DFT results

- Bi$_3$O$_5$ (space group P-1), (010) face, top layer Bi, then Bi, O and 2 O, from the bulk band edges: DFT-r2SCAN VBM depth below vacuum 4.44 eV
- Cd$_3$BeTe$_4$ (space group I-42m), (102) face, top layer Te, then Cd$_3$BeTe$_2$, from the bulk band edges: r2SCAN+rVV10 VBM depth below vacuum 5.51 eV
- Cr(SO$_4$)F (space group C2/c), (10-1) face, top layer O, then CrSO$_2$F, from the bulk band edges: r2SCAN+U VBM depth below vacuum 8.20 eV
- MnTiO$_4$ (space group P2$_1$/c), (010) face, top layer 2 O, then MnTi, from the bulk band edges: DFT-HSE06 VBM depth below vacuum 8.57 eV